| Compound | Case | Method | Transition-state energy relative to that on the clean surface, both referenced to the gas phase [eV] |
|---|---|---|---|
| reaction Ru(hfac)2(CO)2* → Ru(hfac)2(CO)* + CO* on Ru(0001) precovered with 3.8 NH per nm² | 1.59 nm² cell, hfac: hexafluoroacetylacetonate | RPBE//rev-vdW-DF2 | 0.47 |